Simulation summary

| Crystal | System | Method | Remark | log10(R_Ru(0001)/R_SiO₂) for uptake at 250 °C | log10(R_Ru(0001)/R_SiO₂) for uptake at 350 °C |
|---|---|---|---|---|---|
| bare Ru(0001) vs. a-SiO₂ (4.1 OH/nm²) | initial uptake of tricarbonyl(1,3-cyclohexadiene)ruthenium after the inhibitor trimethoxy(propyl)silane (100 Pa; a layer with a one-molecule gap in each cell wherever it stays), precursor partial pressure 10 Pa | transition-state theory on optB88-vdW//r2SCAN+rVV10 (no better than guessing on published processes) | r2SCAN+rVV10 missed its lab check on sticking probabilities; first steps on ideal surfaces, not a film's selectivity; one patch of a glass that a learned potential made; the slab has a lower form; this approach missed its lab check on selectivity; uptake on Ru(0001) may be too high; uptake on SiO2 may be too low | 11.6 | 10.6 |